Simulation summary

Task: estimate the PBE+D3(BJ) result for TaMoS4 (space group P-6m2) (+2% biaxial strain parallel to (0001)).
Answer: unit cell dimension a 3.291 angstrom, lattice constant c 11.94 angstrom, density 6.006 g cm⁻³, mean nearest-neighbour distance 2.448 angstrom, distance from tantalum to the closest atom in its first coordination shell 2.464 angstrom and maximum distance from Ta to its first-shell neighbors 2.464 angstrom

Task: estimate the SCAN result for HfTiGe2 (space group P2_1/m) (remark: doubtful).
Answer: DOS within ~0.2 eV of E_F 0.242 states/eV per atom

Q: What does PBEsol give for Fe5Ni3 (space group C2) (-4.5% uniaxial strain along [010], other dimensions held) (remark: doubtful)?
A: The strain energy is 23.02 meV per atom.

Task: estimate the PBE result for BaAl2PbO6 (space group R32) (at 4.5 GPa).
Answer: unit cell dimension a 5.415 angstrom, lattice constant c 13.42 angstrom, density 7.230 g cm⁻³, mean nearest-neighbour distance 2.027 angstrom and mean bond length between the Pb site and its 3 nearest neighbours 2.226 angstrom

Q: What does LDA give for InScN2 (space group P3m1) (at 6 GPa)?
A: The atomic volume is 13.7 Å³ per atom.

Q: What does PBEsol give for Pt4S4SeTe3 (space group R3m)?
A: The directional harmonic mean hole mass ⟨1/m_h*⟩⁻¹ is 1.393 mₑ.

Q: What does r2SCAN give for α-Mg3Sb2 (-2.25% biaxial (0001) strain at constant perpendicular cell length)?
A: The strain energy is 10.71 meV per atom and the direction-averaged in-plane stress σ_ip (positive for tension) is -3.053 GPa.

Q: What does r²SCAN+rVV10 give for Fe2CoPt5 (space group P4/mmm) (cell parameters taken from Fe2CoNi5)?
A: The DOS within ~0.2 eV of E_F is 0.648 states/eV per atom, the spin polarization near E_F is -20.62 % and the maximum atom-resolved spin moment is 2.868 Bohr magnetons.

Q: What does r²SCAN+rVV10 give for La3YO6 (space group Cm)?
A: The atomic volume is 15.5 Å³ per atom.

Task: estimate the PBEsol result for Pb2HfSnO6 (space group P4/mmm).
Answer: electron band mass 0.27 mₑ

Task: estimate the r²SCAN+rVV10 result for Pb4S2SeTe (space group Pm) (+0.75% biaxial strain parallel to (100)).
Answer: atomic volume 29.4 Å³ per atom

Q: What does PBE give for K2Sn2CS (space group P3m1)?
A: The unit cell dimension a is 3.743 angstrom, the lattice constant c is 12.70 angstrom, the density is 3.877 g cm⁻³ and the mean nearest-neighbour distance is 2.689 angstrom.